{"compound": "potassium zinc arsenide K4ZnAs2", "space_group": "R-3m", "method": "r2SCAN+rVV10", "E_f [eV per atom]": -0.6}
{"compound": "PdTa2S5", "space_group": "C2/m", "method": "r2SCAN+rVV10", "atomic volume [Å³ per atom]": 19}
{"compound": "Ga5As3Te3", "space_group": "P1", "method": "PBE", "atomic volume [Å³ per atom]": 27}
{"compound": "lithium lanthanum iron oxide LiLa2FeO6", "space_group": "R-3", "method": "r²SCAN", "theoretical E_g [eV]": 1.5}
{"compound": "PbB2O3F2", "space_group": "P31m", "method": "a fit to the RPA's screening (on r2SCAN's bands)", "screening parameter μ [Å⁻¹]": 1.45}
{"compound": "calcium metaborate (CaB2O4)", "space_group": "C2/c", "method": "r²SCAN", "net magnetic moment μ [μ_B/atom]": 0.0}
{"compound": "potassium actinium fluoride KAcF4", "space_group": "I41/amd", "method": "r²SCAN", "D_calc [g/cm3]": 5.18, "energy relative to competing phases [meV atom⁻¹]": 18, "atomisation energy per atom [eV per atom]": 5.35}
{"compound": "cobalt scandium oxide CoScO3", "space_group": "Pnma", "method": "r2SCAN+U", "E_f [eV per atom]": -2.5}